First-principles data

Compound, Space group, Theory, Calculated hydrostatic deformation potential of the lowest direct gap (dE/d ln V) [eV], Bulk modulus −V(∂P/∂V) [GPa]
HfZrSeS5, "Pm, No. 6", r2SCAN+rVV10, 0.82, 36.6